An In atom (bonded to 5 O at 2.09 to 2.29 Å) in amorphous phase of In-Ga-Zn-O with 5:1:6 cation stoichiometry (defect-free, quenched sample 6) was studied in HSE06 on r²SCAN geometries (remark: such values missed their lab check, which had only other elements; a learned potential made the glass), where its ¹¹⁵In C_Q equals 219 MHz.
Within BEEF-vdW on rev-vdW-DF2 geometries, an ordered monolayer of the amine C4H11N (R-NH2 → RNH2*, R = butyl) on bare tetragonal SrTiO3(001), SrO-ended (3.3 molecules per nm², 1 per cell) (remark: this kind of calculation missed its lab check; such changes were mostly too negative) is found to have a WF shift vs. uncoated substrate (flat-band vacuum-level step) of 0.09 eV.
Within rev-vdW-DF2//r²SCAN+rVV10, the reaction O-H* + ReF6 → O-ReF5* + HF (first ligand exchange) on α-cristobalite SiO2(101) with 4.9 single silanols per nm² (1.63 nm² cell) (remark: not checked against measurements) is found to have a precursor-state adsorption energy before reaction (negative = bound) of -0.27 eV, a reaction energy ΔE, separated reactants → separated products of -0.28 eV, an overall reaction energy at the best site found, separated reactants to separated products of -0.35 eV, an E(adsorbed products) − E(separated reactants), before desorption of -0.09 eV and a ΔE_des of the gaseous product of -0.19 eV.
Within LAK on r²SCAN geometries, an O atom (bonded to 4 In; 2.82 Å from the defect) at interstitial H (charge +1; as a hydroxyl; nearest metals In at 2.5 Å, In at 2.6 Å, In at 2.6 Å, In at 2.7 Å and In at 3.2 Å) in amorphous phase of In-Ga-Zn-O with 10:1:1 cation stoichiometry (remark: such values missed their lab check; a learned potential made the glass) is found to have a ¹⁷O C_Q of 1.74 MHz.
Substitutional rhenium on the magnesium site (ReMg) in ordered Mg0.75Cd0.25Te (P-43m) (an ordered alloy) was studied in DD-RSH-CAM (remark: spin-orbit coupling matters here, and is left out; less sure for a partly filled d or f shell; a charge may not be stable), where its trap level Et − Ev (3+/2+) equals 0.04 eV, its trap depth Ec − Et (3+/2+) equals 3.31 eV, its acceptor ionization energy (0/1-) equals 3.30 eV and its trap depth Ec − Et (0/1-) equals 0.06 eV.
B1-phase ZnS with Mg occupying 16.7% of cation sites (stress-free, one quasi-random Zn40Mg8S48 cell) was studied in HSE06 on r²SCAN+rVV10 geometries (remark: this method missed its lab check), where its theoretical energy gap (counting any defect levels) equals 1.43 eV.
Within r²SCAN+rVV10//rev-vdW-DF2, scission of surface-bound HCOOH into surface-bound HCO and OH on Ir(111) predosed with Cl to 7.8 atoms/nm² (1.03 nm² cell) (remark: the same calculation in rev-vdW-DF2 missed its lab check on clean surfaces' barriers; the layer rearranges into a higher form than its reference, and a lower one may exist; the search may have missed a lower arrangement of the layer) is found to have a forward activation barrier from the adsorbed reactant of 0.99 eV, an activation energy of the reverse reaction from the separately adsorbed products of 0.37 eV and a saddle-point energy with respect to the gaseous reactant of 0.64 eV.
Within harmonic transition-state theory on rev-vdW-DF2, the AlClI2* → AlI2* + Cl* step on a θ-CuAl2(101) slab with mixed Al/Cu termination (remark: this method missed its lab check on barriers) is found to have a log10 of the forward rate constant in s⁻¹ at 200 °C of 10.6, a log10 of the forward rate constant in s⁻¹ at 300 °C of 10.9, a log10 of the forward rate constant in s⁻¹ at 400 °C of 11.1, a base-10 logarithm of the per-site reverse rate constant in s⁻¹ at 300 °C and unit coverages of 12.0 and a common logarithm of the reaction probability per molecule striking the surface from the gas at 300 °C of 0.0.
Within r²SCAN with a full core hole, an O atom (neighbours Ga at 1.96 Å (which has 4 O), Ga at 1.97 Å (4 O), In at 2.18 Å (5 O), In at 2.38 Å (6 O); 2.25 Å from the defect) at an O vacancy (charge +2; the missing O was bonded to 1 In and 2 Ga; nearest metals Ga at 2.1 Å, In at 2.3 Å, Ga at 3.1 Å, Ga at 3.5 Å and In at 3.6 Å) in amorphous In-Ga oxide (In:Ga = 1:5) (1 eV broadening, energy scale calibrated to ZnO's measured peak) (remark: such values missed their lab check; a learned potential made the glass) is found to have a leading-edge position of the O K-edge XAS at σ_abs = 0.25 Mb of 532.68 eV, an O K-edge absorption centroid position in the 528–548 eV window of 538.35 eV, an O K-edge XAS peak position (1st of 3 peaks) of 534.0 eV, an O K-edge absorption peak energy (2nd of 3 peaks) of 537.1 eV and an O K-edge absorption peak energy (3rd of 3 peaks) of 540.7 eV.
A C atom (in C3H9Si; bonded to 3 H and Si; one of 3 alike) of the adsorbed product of the step SiMe3(NMe2) → SiMe3* + NMe2* on O(2×1)/W(110) with threefold-hollow adsorption at θ_O = 0.5 (coverage 0.88 per nm²) was studied in RPBE ΔSCF on r²SCAN+rVV10 geometries (remark: not checked against measurements; the product may have lower forms; the hole is probably overscreened in this small cell), where its core-level C 1s binding-energy shift (relative to C bonded to 3 H and Si in gaseous SiMe3(NMe2), after adding the adsorbate-free surface's work function) equals -0.28 eV.
the reaction Al(CH3)* → Al* + CH3* on Al-terminated Al3Ta(110) precovered with 9.3 C per nm² (1.4 nm² cell) was studied in harmonic transition-state theory on RPBE//rev-vdW-DF2 (remark: the surface itself rearranges; the layer rearranges into a lower form than its reference; the layer has a lower arrangement that the search missed; counts from the reactant's rearranged layer; the top may be too high, as its layer is in a higher form than the reactant's; the search may have missed a lower arrangement of the layer; may include a further rebuilding of the surface), where its log10 of the forward rate constant in s⁻¹ at 200 °C equals 8.3, its log10 of the forward rate constant in s⁻¹ at 300 °C equals 9.0 and its log10 of the forward rate constant in s⁻¹ at 400 °C equals 9.4.
An O atom (bonded to 1 In and 3 Ga; to 1 In and 2 Ga without the defect; 3.01 Å from the defect) at an O vacancy with one H 2.1 Å away (charge -1; as H on metal; the missing O was bonded to 2 In and 1 Ga; the metals nearest to the vacant site are Ga at 1.6 Å, In at 2.0 Å, In at 2.2 Å, In at 3.7 Å and Ga at 3.7 Å) in amorphous In-Ga mixed oxide with a molar In-to-Ga ratio of 1:1 was studied in r²SCAN (remark: not checked against measurements; a learned potential made the glass; it may ionize in a larger cell; metals trap two of the electrons, and in HSE06 such forms are almost never as stable as charge +1; without the cell's charged background, about 0.2 eV higher per unit of positive charge; with the core hole its sign may differ), where its initial-state O 1s core-level shift (CLS) from the mean O binding energy in the defect-free film equals -0.10 eV and its initial-state O 1s core-level binding energy shift relative to the same atom in the defect-free structure equals 0.07 eV.
A hydroxyl's H at an O vacancy holding two H (charge +2) in amorphous Ga-Zn mixed oxide with a molar Ga-to-Zn ratio of 1:5 was studied in HSE06 on r²SCAN geometries (remark: such values missed their lab check, which had only other elements; a learned potential made the glass; some sites include a lasting rearrangement of the glass), where its mean abs(C_Q) for ²H over 7 sites equals 0.278 MHz, its min abs(C_Q) for ²H over 7 sites equals 0.202 MHz, its maximum magnitude of the ²H quadrupolar coupling constant C_Q over 7 sites equals 0.307 MHz and its standard deviation (1σ) of the magnitude of the ²H quadrupolar coupling constant C_Q over 7 sites equals 0.037 MHz.
Within optB88-vdW on rev-vdW-DF2 geometries, an ordered monolayer of the thiol C4H10S (R-SH → RS* + H*, R = butyl, H* on a surface anion) on clean hexagonal La2O3(0001) slab (4.99 molecules per nm², 2 per cell) (remark: this kind of calculation missed its lab check; such changes were mostly too negative; includes a rearrangement of the surface) is found to have a WF shift vs. uncoated substrate (flat-band vacuum-level step) of -0.04 eV.
hafnium-doped zinc blende Zn0.67Mg0.33O, 4.17% of cation sites, with vacancy compensation on 4.17% of cation sites (stress-free, one quasi-random Zn28Mg16Hf2O48 cell) was studied in r²SCAN+rVV10, where its effective coordination number of O equals 3.8 and its mean bond length of oxygen atoms equals 1.966 angstrom.
breakdown of Ru(CH3)Cl(CO)3 already adsorbed on Al/Ru-terminated RuAl(110) into RuCl(CO)3* and CH3* was studied in rev-vdW-DF2 (remark: this method puts whole depositions too far uphill), where its reaction energy for separately adsorbed reactants and products equals -0.10 eV.
Within r²SCAN ΔSCF on r²SCAN+rVV10 geometries, an N atom (in C12H29N3Ta; bonded to 2 C and Ta; N-C 1.47 to 1.48 Å, N-Ta 2.03 Å) of the adsorbed product of the step O-H* + Ta(NtBu)(NEt2)3 → O-Ta(NtBu)(NEt2)2* + HNEt2 on hydroxylated m-ZrO2(-111) slab with 4.5 bridge-bonded OH per nm² of surface (coverage 0.75 per nm²) (remark: not checked against measurements; the product may have lower forms) is found to have a N 1s chemical shift referenced to N bonded to 2 C and Ta in gaseous tert-butylimidotris(diethylamido)tantalum of -0.20 eV, an initial-state part of the N 1s shift (relative to N bonded to 2 C and Ta in gaseous Ta(NtBu)(NEt2)3) of 0.86 eV and a final-state (screening) part of the N 1s shift (relative to N bonded to 2 C and Ta in gaseous Ta(NtBu)(NEt2)3) of -1.06 eV.
Within rev-vdW-DF2, Mo(CH2CHCH2)Cp(CO)2 adsorbed on Mo(321) precovered with 1.8 CH2CHCH2 per nm² (1.67 nm² cell) (remark: this method missed its lab check on clean surfaces; the layer rearranges into a higher form than its reference, and a lower one may exist; an adsorbate's ring lies on the surface, and has nearly left its metal; an adsorbed state may be short-lived; the search may have missed a lower arrangement of the layer) is found to have a ΔE_ads relative to the clean surface (positive = weaker adsorption) of 0.47 eV.
gaseous Sn(NEtMe)2 (name: bis(ethylmethylamido)tin) was studied in binary-encounter-Bethe (BEB) theory on G0W0 levels//ωB97X-D3(BJ) (remark: not checked against measurements), where its ionization rate constant Kiz for Maxwellian electrons at Te = 2 eV equals 1.3e-15 m³/s, its ionization rate constant Kiz for Maxwellian electrons at Te = 3 eV equals 8.2e-15 m³/s, its ionization rate constant Kiz for Maxwellian electrons at Te = 5 eV equals 4.5e-14 m³/s and its ionization rate constant Kiz for Maxwellian electrons at Te = 10 eV equals 2.1e-13 m³/s.
K on Y's site in rhombohedral YOF (R-3m) was studied in DD-RSH-CAM (remark: this charge state isn't settled), where its nearest-neighbour distance dNN of K (neighbour: F), charge +1 equals 2.34 angstrom, its off-centre displacement of the K atom at charge +1 equals 0.53 angstrom, its nearest-neighbour distance dNN of K (neighbour: F), charge -1 equals 2.45 angstrom, its off-centre displacement of the K atom at charge -1 equals 0.21 angstrom, its nearest-neighbour distance dNN of K (neighbour: F), charge -2 equals 2.50 angstrom and its off-centre displacement of the K atom at charge -2 equals 0.16 angstrom.
Interstitial Ni in α-Al2O3 (R-3c) (net spin 1 μB at charge +3 and 2 μB at charge +2) was studied in HISS (remark: the carrier changes its orbital on the way; from an extrapolated curve; such barriers missed their lab check, and real ones can be far lower), where its classical barrier for hole capture at charge state +2 (configuration-coordinate diagram) equals 0.06 eV.
Within RPA@r²SCAN on r²SCAN+rVV10 geometries, BeO in the layered hexagonal phase, with the layers constrained to be flat (stress-free) (remark: not checked against measurements) is found to have an energy referenced to the wurtzite polymorph of 291.5 meV per formula unit.
Within r²SCAN, AlAs (F-43m) (under a constant hydrostatic pressure of 4 GPa, in shear on (111) along [11-2], other stresses relaxed, stress and strain counted from the hydrostatic state) is found to have a Cauchy shear stress τ under 1.4% shear deformation of 0.50 GPa, a Cauchy shear stress τ under 3.5% shear deformation of 1.18 GPa, a Cauchy shear stress τ under 7% shear deformation of 2.18 GPa, a Cauchy shear stress τ under 10.5% shear deformation of 3.03 GPa, a Cauchy shear stress τ under 14% shear deformation of 3.73 GPa and a Cauchy shear stress τ under 17.5% shear deformation of 4.29 GPa.
Within r²SCAN+rVV10 with HSE06 band edges, substitutional arsenic on the germanium site (AsGe) in ordered GeSe0.25S0.75 (P-1) (an ordered alloy, on the 2i site with 2 S + 1 Se neighbours at a mean 2.47 Å, with the pure elements as reservoirs) (remark: not checked against measurements) is found to have a formation energy (EF = Eg/2) of 0.94 eV and an energetically most favorable charge state, Fermi level halfway between VBM and CBM of 1 e.
Within r²SCAN molecular dynamics, the recoil ejection of Si from the surface of bare NiSi(010), in the setting Pnma, whose b is the shortest axis (kick along the outward normal to the Si atom, which has 4 Si-Ni and 1 Si-Si bonds to the surface and lies 0.01 Å below the highest atom, 1.13 nm² cell at 0 K) (remark: not checked against measurements; a weaker kick sends it skimming sideways, and might free it in the end; from the kinematics of one elastic head-on hit from behind, so not a sputtering threshold) is found to have an E_min for He ions to deliver the threshold recoil of 16.1 eV, an E_min for Ne ions to deliver the threshold recoil of 7.21 eV, an E_min for Ar ions to deliver the threshold recoil of 7.24 eV, an E_min for Kr ions to deliver the threshold recoil of 9.33 eV, an E_min for Xe ions to deliver the threshold recoil of 12.1 eV and a threshold electron energy for knock-on ejection of 83.1 keV.
the aqueous cleavage of the Ge-O bond of Ge(OH)3-OGe(OH)3 (a cluster model of GeO2) by acid hydrolysis with H3O⁺ (4 further explicit waters, etchant at 1 mol/L, associative path) was studied in LC-ωPBE-D3(BJ)/SMD//B3LYP-D4 (remark: this method missed its lab check; in ωB97M-V/SMD it lies below a neighboring minimum, so is no barrier from that side; probably too high, as the hydronium must stay beside the bond), where its Gibbs energy ΔG of transition state 2 (transfer of hydrogen) relative to the infinitely separated reactants at 25 °C equals 37.9 kJ mol⁻¹ and its relative Gibbs energy of the third transition state (hydrogen transfer, 25 °C, separated reactants = 0) equals 36.1 kJ mol⁻¹.
the reaction SiH3N(CH3)2* → SiH2N(CH3)2* + H* on Si-terminated PtSi(011) (axes b < a < c) precovered with 3.8 PF3 per nm² (1.58 nm² cell) was studied in optB88-vdW//rev-vdW-DF2 (remark: the same calculation in rev-vdW-DF2 missed its lab check on clean surfaces' barriers; counts from the reactant's rearranged layer), where its transition-state energy relative to that on the clean surface, both referenced to the gas phase equals 0.48 eV.
molybdenum phosphide (P-6m2) (WC-type structure, in shear on (10-10) along [-12-10], other stresses relaxed) was studied in r²SCAN, where its relative change in shear-plane spacing at 21% shear strain equals 3.3 %, its relative change in shear-plane spacing at 22.8% shear strain equals 3.8 % and its relative change in shear-plane spacing at 24.5% shear strain equals 4.4 %.
Within HSE, substitutional vanadium on the boron site in zinc blende boron phosphide is found to have a nearest-neighbour distance dNN of V (neighbour: P), charge 0 of 2.19 angstrom and an off-centre displacement of the V atom at charge 0 of 0.13 angstrom.
Within r²SCAN ΔSCF, an O atom (of a hydroxyl; neighbours Ga at 1.89 Å (which has 4 O), Ga at 2.05 Å (5 O); H at 0.985 Å; 0.99 Å from the defect) at interstitial H (charge -1; as a hydroxyl; nearest metals Ga at 2.3 Å, Ga at 2.3 Å, Ga at 2.4 Å, Ga at 2.5 Å and Ga at 2.9 Å) in amorphous Ga2O3 (a-Ga2O3) (remark: a learned potential made the glass; metals trap two of the electrons; includes a lasting rearrangement of the glass; without the cell's charged background, about 0.2 eV higher per unit of positive charge) is found to have an oxygen 1s core-level binding energy minus its mean value in the film without defects of 1.00 eV.
Rh_i in amorphous Al3O3N (charge +1, Fermi level at mid-gap, mean over cells' lowest sites) was studied in PBEsol on r²SCAN geometries (remark: not checked against measurements; a learned potential made the glass), where its solution energy relative to bulk Rh equals 2.53 eV and its solution energy relative to an isolated Rh atom equals -4.15 eV.
Within r²SCAN+rVV10, a C atom (in C5H7O2; bonded to O and 2 C; one of 2 alike) of the adsorbed product of the step Cu(acac)2 → Cu(acac)* + acac* on Al(111) (clean surface) (coverage 0.91 per nm²) (remark: the product may have lower forms) is found to have a C–O bond length of 1.28 angstrom, a minimum C–C bond length of 1.40 angstrom, a largest bond length d(C–C) of 1.49 angstrom and a height relative to the topmost heavy atom of the surface before adsorption of 3.2 angstrom.